Simulation summary

r2SCAN meta-GGA gives Ge impurity in cubic ScAl (No. 221) (rich limits set by the pure elements or spontaneous vacancies, ignoring other compounds) (remark: this method missed its lab check; this route is in doubt) an equilibrium activation energy Q for diffusion via Sc vacancies in the Sc-rich limit, measured from its lowest-energy site of 4.59 eV, an equilibrium E$_a$ for Al-vacancy-assisted diffusion from the ground-state site, Sc-rich of 2.91 eV, an equilibrium E$_a$ for Sc-vacancy-assisted diffusion from the ground-state site, Al-rich of 1.64 eV and an equilibrium activation energy Q for diffusion via Al vacancies in the Al-rich limit, measured from its lowest-energy site of 3.89 eV.